Simulation summary

1. LaNb₂Al₄ (I4/mmm): MACE-MPA-0 (machine-learned potential) elastic constant C44 51.60 GPa, Poisson's ratio (Hill average) 0.266, longitudinal speed of sound in a polycrystal 5.879 km/s, transverse speed of sound in a polycrystal 3.319 km/s, elastic Debye temperature 408.8 K